Relaxed structures from a DFT study of F on N's site at the threading edge (a-type) dislocation in GaN (P63mc)

They can include metastable forms and reference structures, such as a clean host or a free molecule. Learned potentials proposed many of the starting structures, and made any amorphous part.

The defect in the dipole's cell (FGa340N339), relaxed in r2SCAN:
680
Lattice="27.1075 0 -0.0001 1.6682 27.6389 -0.0003 0 0 10.3674" pbc="T T T"
Ga 19.45 0.171 0.002
Ga 16.074 0.312 0.003
Ga 12.667 0.529 0.003
Ga 5.909 0.695 -0.001
Ga 9.275 0.696 0.001
Ga 17.821 2.944 -0.001
Ga 7.601 3.465 -0.001
Ga 18.038 8.445 0
Ga 21.162 8.384 -0.001
Ga 14.956 8.584 -0.001
Ga 19.644 11.194 0.002
Ga 22.712 11.163 -0.001
Ga 16.613 11.34 0.001
Ga 21.187 13.941 0.001
Ga 18.185 14.095 0.002
Ga 15.2 14.3 0.001
Ga 12.219 14.519 -0.001
Ga 19.753 16.841 0.005
Ga 16.784 17.059 0.008
Ga 13.782 17.255 0.004
Ga 10.73 17.383 0.001
Ga 21.309 19.74 0.027
Ga 18.457 19.804 0.008
Ga 15.434 19.987 0.009
Ga 12.34 20.116 0.004
Ga 9.205 20.176 0
Ga 20.78 22.17 0.033
Ga 17.367 22.636 0.012
Ga 14.101 22.801 0.005
Ga 10.852 22.896 0.001
Ga 22.784 25.011 0.011
Ga 19.356 25.138 0.008
Ga 15.927 25.406 0.007
Ga 9.248 25.633 0
Ga 12.569 25.57 0.003
Ga 24.082 19.469 0.102
Ga 25.044 22.557 0.093
N 21.162 8.387 1.948
N 24.298 8.413 1.946
N 18.036 8.452 1.949
N 27.41 8.534 1.943
N 14.949 8.601 1.948
N 3.337 8.755 1.936
N 11.936 8.812 1.936
N 6.162 9.161 1.89
N 9.121 9.2 1.885
N 19.646 11.202 1.942
N 22.71 11.168 1.939
N 25.763 11.263 1.936
N 16.62 11.359 1.945
N 1.655 11.485 1.935
N 13.629 11.564 1.941
N 4.588 11.792 1.921
N 10.696 11.838 1.922
N 7.637 11.935 1.917
N 21.186 13.936 1.932
N 24.219 13.975 1.926
N 18.194 14.11 1.942
N 27.194 14.219 1.933
N 15.213 14.327 1.945
N 3.057 14.482 1.93
N 12.234 14.543 1.937
N 6.099 14.641 1.929
N 9.185 14.659 1.932
N 22.701 16.622 1.886
N 19.756 16.835 1.937
N 25.635 16.944 1.924
N 1.507 17.197 1.93
N 13.792 17.276 1.946
N 4.551 17.36 1.934
N 7.642 17.426 1.938
N 10.736 17.396 1.942
N 26.971 19.905 1.917
N 2.931 20.064 1.934
N 12.342 20.121 1.95
N 6.059 20.157 1.941
N 9.206 20.177 1.946
N 28.165 22.671 1.943
N 4.343 22.823 1.948
N 19.448 0.158 1.971
N 22.796 0.17 1.966
N 16.073 0.292 1.969
N 26.201 0.322 1.96
N 2.505 0.502 1.961
N 12.67 0.496 1.969
N 5.908 0.671 1.968
N 9.276 0.674 1.971
N 17.819 2.927 1.964
N 21.128 2.879 1.962
N 24.449 2.923 1.96
N 0.717 3.06 1.96
N 14.468 3.067 1.965
N 4.135 3.253 1.966
N 11.061 3.272 1.969
N 7.6 3.454 1.981
N 19.518 5.633 1.957
N 22.77 5.621 1.956
N 16.257 5.721 1.96
N 26.045 5.69 1.957
N 2.264 5.845 1.96
N 12.95 5.884 1.963
N 5.681 6.116 1.973
N 9.538 6.16 1.973
N 16.794 17.089 1.951
N 21.364 19.573 2.014
N 23.997 19.667 1.969
N 18.467 19.829 1.951
N 15.437 20 1.952
N 24.86 22.476 1.959
N 17.42 22.609 1.979
N 14.116 22.786 1.964
N 7.605 22.896 1.953
N 10.857 22.884 1.958
N 22.788 25.025 1.979
N 19.349 25.145 1.976
N 26.259 25.23 1.955
N 2.557 25.408 1.954
N 15.932 25.372 1.971
N 12.572 25.546 1.966
N 5.922 25.56 1.958
N 9.248 25.613 1.963
N 20.874 22.342 2.08
Ga 22.706 18.375 2.541
Ga 19.466 2.014 2.592
Ga 22.793 2.021 2.589
Ga 16.115 2.139 2.593
Ga 26.165 2.156 2.59
Ga 2.462 2.338 2.593
Ga 12.724 2.34 2.596
Ga 5.895 2.527 2.597
Ga 9.302 2.534 2.598
Ga 21.14 4.723 2.591
Ga 17.867 4.772 2.592
Ga 24.421 4.764 2.59
Ga 0.636 4.893 2.59
Ga 14.563 4.908 2.591
Ga 4.027 5.086 2.596
Ga 11.18 5.112 2.596
Ga 7.591 5.318 2.635
Ga 19.579 7.474 2.593
Ga 22.738 7.461 2.592
Ga 25.895 7.527 2.591
Ga 16.44 7.561 2.594
Ga 1.908 7.667 2.592
Ga 13.349 7.71 2.594
Ga 4.934 7.88 2.593
Ga 10.346 7.919 2.592
Ga 21.17 10.22 2.593
Ga 24.264 10.246 2.591
Ga 18.088 10.289 2.595
Ga 15.055 10.444 2.593
Ga 27.331 10.371 2.589
Ga 3.227 10.595 2.586
Ga 12.063 10.653 2.588
Ga 6.146 10.955 2.586
Ga 9.146 10.985 2.585
Ga 19.646 13.025 2.593
Ga 22.714 12.989 2.588
Ga 25.771 13.088 2.585
Ga 16.639 13.198 2.593
Ga 1.652 13.325 2.584
Ga 13.654 13.408 2.591
Ga 4.618 13.605 2.586
Ga 10.68 13.648 2.59
Ga 7.646 13.733 2.587
Ga 21.18 15.736 2.589
Ga 24.248 15.78 2.577
Ga 18.201 15.941 2.59
Ga 27.202 16.058 2.581
Ga 15.232 16.171 2.594
Ga 3.073 16.31 2.584
Ga 12.231 16.369 2.593
Ga 6.111 16.459 2.587
Ga 9.181 16.477 2.59
Ga 19.83 18.656 2.579
Ga 25.575 18.788 2.58
Ga 16.893 18.933 2.6
Ga 1.441 19.034 2.578
Ga 13.853 19.111 2.595
Ga 4.517 19.189 2.584
Ga 10.759 19.225 2.592
Ga 7.636 19.253 2.588
Ga 19.03 21.603 2.583
Ga 26.54 21.705 2.573
Ga 15.708 21.819 2.591
Ga 2.736 21.888 2.578
Ga 5.991 21.987 2.584
Ga 9.225 22.008 2.588
Ga 12.457 21.951 2.591
Ga 21.035 24.198 2.581
Ga 24.578 24.256 2.575
Ga 17.58 24.439 2.594
Ga 28.005 24.494 2.573
Ga 14.209 24.62 2.594
Ga 4.271 24.654 2.583
Ga 7.594 24.733 2.588
Ga 10.893 24.721 2.591
Ga 22.792 26.899 2.587
Ga 19.401 27.002 2.587
Ga 26.2 27.054 2.589
Ga 2.504 27.239 2.587
Ga 15.994 27.211 2.595
Ga 5.904 27.401 2.589
Ga 12.606 27.391 2.594
Ga 9.258 27.459 2.592
Ga 7.652 8.45 2.716
Ga 22.516 21.11 2.672
N 21.141 4.738 4.549
N 24.42 4.782 4.548
N 0.631 4.915 4.549
N 19.581 7.473 4.541
N 22.737 7.462 4.539
N 25.889 7.526 4.536
N 16.449 7.555 4.539
N 1.892 7.658 4.531
N 13.371 7.696 4.533
N 4.904 7.855 4.522
N 10.385 7.89 4.521
N 7.658 8.156 4.509
N 21.168 10.21 4.535
N 24.269 10.235 4.532
N 18.083 10.273 4.537
N 15.049 10.422 4.535
N 27.34 10.354 4.529
N 3.24 10.574 4.526
N 12.057 10.632 4.528
N 6.164 10.91 4.505
N 9.134 10.944 4.503
N 19.635 13.005 4.531
N 22.717 12.972 4.526
N 25.788 13.066 4.523
N 16.621 13.17 4.535
N 1.673 13.3 4.525
N 13.639 13.384 4.534
N 4.637 13.58 4.519
N 10.667 13.625 4.522
N 7.649 13.712 4.516
N 21.174 15.711 4.522
N 24.261 15.751 4.51
N 18.171 15.899 4.53
N 27.221 16.026 4.52
N 15.218 16.147 4.538
N 3.086 16.29 4.524
N 6.117 16.445 4.526
N 12.22 16.351 4.534
N 9.178 16.463 4.529
N 22.714 18.34 4.457
N 19.755 18.577 4.508
N 25.599 18.72 4.499
N 16.887 18.911 4.546
N 1.44 19.016 4.524
N 13.851 19.097 4.544
N 4.516 19.181 4.531
N 7.635 19.248 4.535
N 10.757 19.217 4.539
N 26.526 21.696 4.541
N 2.721 21.894 4.541
N 5.985 21.995 4.543
N 9.225 22.015 4.546
N 24.551 24.309 4.543
N 27.996 24.522 4.541
N 4.268 24.677 4.546
N 19.464 2.039 4.557
N 22.796 2.045 4.554
N 16.112 2.17 4.557
N 26.164 2.183 4.552
N 2.462 2.371 4.556
N 12.722 2.37 4.561
N 5.898 2.552 4.567
N 9.3 2.556 4.569
N 17.869 4.788 4.551
N 14.569 4.927 4.552
N 4.023 5.113 4.559
N 11.185 5.136 4.56
N 7.597 5.329 4.593
N 23.099 21.284 4.649
N 19.002 21.606 4.572
N 15.708 21.822 4.558
N 12.459 21.956 4.552
N 21.012 24.262 4.567
N 17.578 24.468 4.566
N 14.209 24.641 4.559
N 10.894 24.738 4.554
N 7.594 24.751 4.55
N 22.786 26.93 4.563
N 19.393 27.049 4.56
N 26.195 27.079 4.556
N 15.991 27.244 4.561
N 2.504 27.271 4.551
N 5.906 27.429 4.555
N 12.604 27.416 4.561
N 9.259 27.481 4.559
Ga 24.015 19.554 5.109
Ga 24.725 22.447 5.095
Ga 19.449 0.191 5.186
Ga 22.799 0.197 5.181
Ga 16.063 0.334 5.189
Ga 26.197 0.345 5.181
Ga 2.504 0.533 5.181
Ga 12.666 0.529 5.187
Ga 5.908 0.693 5.183
Ga 9.274 0.695 5.185
Ga 21.131 2.899 5.182
Ga 24.452 2.946 5.18
Ga 17.818 2.95 5.183
Ga 0.715 3.087 5.18
Ga 14.466 3.097 5.183
Ga 4.134 3.285 5.181
Ga 11.06 3.305 5.182
Ga 7.6 3.465 5.183
Ga 19.52 5.641 5.181
Ga 22.77 5.631 5.18
Ga 16.261 5.729 5.179
Ga 26.042 5.701 5.177
Ga 2.257 5.856 5.173
Ga 12.956 5.894 5.173
Ga 5.682 6.139 5.17
Ga 9.533 6.19 5.169
Ga 18.037 8.442 5.184
Ga 21.162 8.38 5.183
Ga 24.298 8.406 5.181
Ga 27.408 8.522 5.181
Ga 14.954 8.583 5.183
Ga 3.331 8.734 5.179
Ga 11.946 8.789 5.18
Ga 6.198 9.104 5.16
Ga 9.095 9.144 5.157
Ga 19.641 11.184 5.186
Ga 22.713 11.153 5.184
Ga 25.774 11.245 5.181
Ga 16.609 11.334 5.185
Ga 1.668 11.462 5.177
Ga 13.62 11.539 5.181
Ga 4.611 11.764 5.173
Ga 10.678 11.81 5.176
Ga 7.64 11.911 5.172
Ga 21.183 13.909 5.186
Ga 24.233 13.95 5.181
Ga 18.174 14.074 5.189
Ga 27.215 14.192 5.174
Ga 15.197 14.301 5.185
Ga 3.077 14.46 5.176
Ga 12.218 14.52 5.183
Ga 6.109 14.626 5.177
Ga 9.179 14.644 5.179
Ga 22.716 16.596 5.196
Ga 19.721 16.759 5.198
Ga 25.653 16.903 5.174
Ga 16.78 17.061 5.19
Ga 1.517 17.179 5.174
Ga 4.557 17.349 5.178
Ga 13.78 17.256 5.189
Ga 7.641 17.417 5.181
Ga 10.729 17.384 5.185
Ga 18.471 19.792 5.215
Ga 26.95 19.887 5.175
Ga 15.439 19.986 5.196
Ga 2.919 20.06 5.174
Ga 12.341 20.116 5.189
Ga 6.053 20.158 5.179
Ga 9.204 20.176 5.184
Ga 17.388 22.637 5.196
Ga 28.121 22.687 5.169
Ga 4.327 22.838 5.175
Ga 14.114 22.8 5.189
Ga 7.6 22.909 5.18
Ga 10.856 22.895 5.184
Ga 22.792 25.066 5.194
Ga 19.321 25.223 5.204
Ga 26.236 25.23 5.177
Ga 2.545 25.432 5.176
Ga 15.926 25.406 5.192
Ga 5.918 25.582 5.179
Ga 9.247 25.631 5.183
Ga 12.569 25.568 5.187
Ga 21.308 19.216 5.27
Ga 20.6 22.521 5.25
N 24.009 19.631 7.035
N 22.792 0.166 7.149
N 26.191 0.307 7.144
N 2.501 0.498 7.145
N 17.819 2.927 7.148
N 21.128 2.878 7.146
N 24.448 2.92 7.144
N 0.713 3.055 7.145
N 14.469 3.066 7.15
N 4.133 3.251 7.15
N 19.518 5.633 7.142
N 22.77 5.621 7.14
N 16.257 5.721 7.144
N 26.045 5.69 7.141
N 2.263 5.843 7.145
N 12.95 5.884 7.147
N 21.162 8.388 7.132
N 24.297 8.414 7.13
N 18.036 8.454 7.134
N 27.409 8.536 7.128
N 14.949 8.601 7.132
N 3.336 8.754 7.12
N 11.936 8.812 7.12
N 6.161 9.161 7.073
N 9.121 9.2 7.069
N 19.648 11.206 7.127
N 22.709 11.172 7.124
N 25.761 11.267 7.122
N 16.621 11.361 7.129
N 1.654 11.484 7.119
N 13.629 11.564 7.124
N 4.588 11.792 7.105
N 10.696 11.838 7.106
N 7.637 11.935 7.1
N 21.188 13.948 7.117
N 24.214 13.987 7.113
N 18.196 14.117 7.128
N 27.193 14.219 7.114
N 15.213 14.327 7.127
N 3.056 14.483 7.114
N 12.234 14.543 7.121
N 6.099 14.641 7.113
N 9.184 14.659 7.116
N 22.697 16.679 7.113
N 19.756 16.856 7.126
N 25.634 16.942 7.108
N 16.794 17.086 7.13
N 1.504 17.199 7.114
N 13.792 17.276 7.13
N 4.549 17.361 7.118
N 7.641 17.426 7.122
N 10.736 17.396 7.126
N 21.354 19.598 7.072
N 18.469 19.822 7.14
N 26.955 19.9 7.109
N 15.438 19.999 7.137
N 2.923 20.063 7.116
N 12.342 20.121 7.133
N 6.055 20.157 7.125
N 9.205 20.177 7.13
Ga 22.808 21.26 7.055
N 20.907 22.354 7.128
N 24.646 22.411 7.07
N 17.423 22.609 7.148
N 28.11 22.661 7.124
N 4.327 22.82 7.131
N 14.117 22.786 7.145
N 7.6 22.896 7.136
N 10.855 22.883 7.14
N 26.227 25.185 7.143
N 2.545 25.398 7.137
N 12.571 25.545 7.149
N 5.917 25.557 7.142
N 9.247 25.612 7.146
N 19.446 0.158 7.154
N 16.074 0.289 7.155
N 12.67 0.496 7.152
N 5.907 0.67 7.152
N 9.275 0.673 7.155
N 11.061 3.272 7.153
N 7.6 3.454 7.165
N 5.68 6.115 7.157
N 9.538 6.16 7.156
N 22.777 25.031 7.166
N 19.352 25.139 7.171
N 15.932 25.37 7.153
Ga 25.553 18.784 7.747
Ga 26.474 21.689 7.722
Ga 24.538 24.224 7.748
Ga 19.465 2.013 7.777
Ga 22.794 2.018 7.774
Ga 16.116 2.138 7.779
Ga 26.16 2.147 7.773
Ga 2.46 2.335 7.776
Ga 12.724 2.339 7.78
Ga 5.894 2.526 7.781
Ga 9.302 2.533 7.782
Ga 21.14 4.722 7.775
Ga 17.867 4.772 7.776
Ga 24.421 4.763 7.774
Ga 0.634 4.89 7.774
Ga 14.563 4.907 7.776
Ga 4.026 5.085 7.78
Ga 11.18 5.112 7.78
Ga 7.591 5.317 7.819
Ga 19.579 7.474 7.777
Ga 22.738 7.462 7.776
Ga 25.895 7.528 7.775
Ga 16.441 7.562 7.778
Ga 1.907 7.667 7.776
Ga 13.35 7.71 7.778
Ga 4.934 7.879 7.777
Ga 10.346 7.919 7.776
Ga 21.17 10.222 7.778
Ga 24.263 10.248 7.775
Ga 18.09 10.291 7.779
Ga 15.056 10.446 7.778
Ga 27.329 10.373 7.774
Ga 3.226 10.595 7.769
Ga 12.064 10.653 7.772
Ga 6.146 10.955 7.77
Ga 9.146 10.986 7.769
Ga 19.649 13.031 7.78
Ga 22.712 12.994 7.775
Ga 25.767 13.095 7.771
Ga 16.641 13.201 7.779
Ga 1.65 13.325 7.767
Ga 13.655 13.407 7.774
Ga 4.617 13.606 7.77
Ga 10.68 13.648 7.774
Ga 7.646 13.733 7.771
Ga 21.181 15.753 7.778
Ga 24.24 15.797 7.77
Ga 18.205 15.95 7.786
Ga 27.201 16.057 7.761
Ga 15.232 16.169 7.779
Ga 3.071 16.311 7.767
Ga 12.231 16.369 7.777
Ga 6.11 16.46 7.771
Ga 9.181 16.478 7.774
Ga 22.712 18.469 7.781
Ga 19.845 18.684 7.813
Ga 16.889 18.925 7.788
Ga 1.435 19.034 7.763
Ga 13.852 19.11 7.781
Ga 4.512 19.191 7.767
Ga 10.758 19.225 7.775
Ga 7.634 19.254 7.771
Ga 19.003 21.589 7.804
Ga 15.704 21.818 7.781
Ga 2.714 21.884 7.753
Ga 5.983 21.987 7.765
Ga 9.223 22.008 7.771
Ga 12.455 21.951 7.775
Ga 21.051 24.183 7.809
Ga 17.576 24.436 7.788
Ga 27.993 24.485 7.76
Ga 14.208 24.62 7.779
Ga 4.266 24.651 7.766
Ga 7.592 24.732 7.771
Ga 10.892 24.721 7.775
Ga 22.788 26.901 7.78
Ga 19.403 26.998 7.786
Ga 26.188 27.033 7.764
Ga 2.5 27.232 7.769
Ga 15.994 27.21 7.78
Ga 5.902 27.399 7.773
Ga 12.606 27.391 7.778
Ga 9.258 27.459 7.776
Ga 7.652 8.45 7.9
N 19.465 2.026 9.742
N 22.793 2.039 9.739
N 16.118 2.157 9.742
N 26.165 2.187 9.734
N 2.463 2.374 9.739
N 12.723 2.37 9.744
N 21.141 4.735 9.733
N 17.871 4.783 9.735
N 24.419 4.781 9.732
N 0.63 4.917 9.732
N 14.571 4.923 9.736
N 4.023 5.115 9.742
N 11.187 5.136 9.744
N 19.582 7.473 9.725
N 22.737 7.463 9.723
N 25.888 7.528 9.72
N 16.451 7.555 9.723
N 1.891 7.66 9.715
N 13.373 7.695 9.717
N 4.904 7.856 9.706
N 10.386 7.89 9.704
N 7.659 8.156 9.693
N 21.169 10.215 9.719
N 24.266 10.24 9.716
N 18.086 10.278 9.721
N 15.052 10.425 9.72
N 27.335 10.359 9.714
N 3.239 10.573 9.709
N 12.058 10.631 9.712
N 6.164 10.91 9.688
N 9.135 10.944 9.686
N 19.644 13.019 9.716
N 22.714 12.986 9.711
N 25.776 13.083 9.708
N 16.63 13.178 9.72
N 1.673 13.298 9.708
N 13.641 13.383 9.718
N 4.638 13.579 9.702
N 10.668 13.624 9.706
N 7.649 13.711 9.7
N 21.177 15.745 9.701
N 24.236 15.797 9.697
N 18.197 15.926 9.721
N 27.229 16.019 9.701
N 15.221 16.144 9.723
N 3.09 16.287 9.707
N 12.221 16.349 9.718
N 6.12 16.443 9.709
N 9.179 16.462 9.712
N 22.667 18.518 9.696
N 19.83 18.649 9.731
N 25.616 18.718 9.687
N 16.876 18.899 9.728
N 1.458 19.01 9.705
N 13.846 19.095 9.727
N 4.524 19.178 9.713
N 7.638 19.247 9.718
N 10.756 19.216 9.723
F 23.826 21.242 9.718
N 26.627 21.708 9.694
N 15.673 21.825 9.743
N 2.755 21.892 9.715
N 5.995 21.995 9.724
N 9.225 22.015 9.729
N 12.449 21.956 9.735
N 24.58 24.283 9.724
N 28.013 24.529 9.727
N 14.205 24.643 9.744
N 4.275 24.68 9.73
N 10.893 24.739 9.738
N 7.596 24.752 9.734
N 26.199 27.09 9.729
N 15.991 27.244 9.745
N 2.508 27.277 9.733
N 5.908 27.431 9.738
N 12.604 27.418 9.745
N 9.259 27.483 9.742
N 5.898 2.553 9.75
N 9.301 2.557 9.752
N 7.597 5.329 9.777
N 18.879 21.623 9.751
N 21.031 24.119 9.781
N 17.566 24.47 9.751
N 22.787 26.898 9.752
N 19.405 27.005 9.752
Ga 6.198 9.104 10.344
Ga 9.096 9.144 10.341
Ga 22.685 16.704 10.341
Ga 22.795 0.188 10.366
Ga 26.203 0.353 10.364
Ga 2.506 0.537 10.365
Ga 21.129 2.895 10.365
Ga 24.45 2.944 10.363
Ga 0.716 3.09 10.363
Ga 14.47 3.091 10.366
Ga 4.135 3.287 10.364
Ga 11.061 3.305 10.366
Ga 19.52 5.64 10.364
Ga 22.769 5.631 10.363
Ga 16.263 5.728 10.363
Ga 26.041 5.702 10.36
Ga 2.257 5.858 10.356
Ga 12.958 5.892 10.357
Ga 5.683 6.14 10.354
Ga 9.534 6.19 10.352
Ga 24.296 8.409 10.365
Ga 27.406 8.525 10.364
Ga 3.331 8.734 10.363
Ga 11.947 8.788 10.364
Ga 25.769 11.255 10.363
Ga 1.668 11.461 10.361
Ga 13.621 11.539 10.365
Ga 4.612 11.763 10.357
Ga 10.679 11.809 10.359
Ga 7.641 11.91 10.356
Ga 24.22 13.982 10.362
Ga 27.216 14.189 10.36
Ga 3.078 14.458 10.359
Ga 6.109 14.624 10.361
Ga 9.18 14.643 10.363
Ga 25.668 16.893 10.357
Ga 1.523 17.176 10.358
Ga 4.56 17.347 10.362
Ga 7.643 17.417 10.364
Ga 26.981 19.89 10.351
Ga 2.933 20.059 10.36
Ga 6.058 20.157 10.363
Ga 28.191 22.695 10.352
Ga 4.346 22.841 10.359
Ga 7.604 22.91 10.364
Ga 26.262 25.262 10.362
Ga 2.558 25.442 10.361
Ga 5.922 25.585 10.363
